Q: What does r2SCAN give for LaCo6Zn6 (space group Immm)?
A: The second-order elastic constant C44 is 22.8 GPa, the second-order elastic constant C55 is 49.0 GPa and the second-order elastic constant C66 is 25.1 GPa.